Hf5ON4 in I4/m by r²SCAN → density 13.78 g/cm³, energy above competing phases 161 meV/atom, cohesive energy 7.34 eV/atom, states at Fermi level 0.28 per eV per atom
titanium tantalum platinum carbide Ti2Ta2PtC3 in P63/mmc, No. 194 by r²SCAN → density 11.71 g/cm³, energy above competing phases 66 meV/atom, cohesive energy 7.57 eV/atom, states at Fermi level 0.32 per eV per atom
Mg2PbBi2 in P-3m1 by r²SCAN+rVV10 → density 7.28 g/cm³, energy above competing phases -9 meV/atom, cohesive energy 2.58 eV/atom
cadmium telluride CdTe3 in Im-3m, No. 229 by r²SCAN → density 6.80 g/cm³, energy above competing phases 107 meV/atom, cohesive energy 2.15 eV/atom, states at Fermi level 0.35 per eV per atom
scandium hafnium carbide ScHf3C4 in Pm-3m, No. 221 by PBEsol → density 10.69 g/cm³, energy above competing phases 48 meV/atom, states at Fermi level 0.26 per eV per atom
Mg3TeO6 in R-3, no spin by r²SCAN → density 4.47 g/cm³, cohesive energy 4.78 eV/atom [experiment: Mg3TeO6 (rhombohedral Mg3TeO6 type, R-3): density = 4.47 g/cm³ (X-ray density)]
barium hexagallate (BaGa12O19) in P63mc, No. 186 by r²SCAN → density 6.31 g/cm³, energy above competing phases 0 meV/atom, cohesive energy 4.99 eV/atom
tetraindium tritelluride (In4Te3) in R-3m, No. 166 by vdW-DF-cx → density 6.69 g/cm³, energy above competing phases 7 meV/atom, states at Fermi level 0.55 per eV per atom
Sm2Al3O6N in P-421m, No. 113 by r²SCAN → density 5.29 g/cm³, energy above competing phases 93 meV/atom
lanthanum copper oxide LaCuO3 in Pnma, No. 62 by r²SCAN+U → density 6.50 g/cm³
Al4GeSiTe2 in I-42m, No. 121 by r²SCAN+rVV10 → density 3.66 g/cm³, cohesive energy 3.81 eV/atom
lithium beryllium phosphide LiBeP in Pnma, No. 62 by r²SCAN+rVV10 → density 2.10 g/cm³, energy above competing phases 16 meV/atom, cohesive energy 3.66 eV/atom [experiment: LiBeP (anti-PbFCl type, P4/nmm): density = 1.98 g/cm³]
orthorhombic lanthanum pentaphosphate by r²SCAN → density 3.21 g/cm³, energy above competing phases -30 meV/atom, cohesive energy 5.58 eV/atom
vanadium chromium carbide V2Cr2C3 in Cmcm, No. 63 by r²SCAN → density 6.12 g/cm³, energy above competing phases 94 meV/atom, cohesive energy 5.85 eV/atom, states at Fermi level 0.51 per eV per atom
intermetallic Zn2In in P63/mmc, No. 194 by r²SCAN → density 7.21 g/cm³, energy above competing phases 78 meV/atom, cohesive energy 1.70 eV/atom, states at Fermi level 0.28 per eV per atom
CsDySb2Te5 in Pnma by r²SCAN+rVV10 → density 5.82 g/cm³, energy above competing phases 14 meV/atom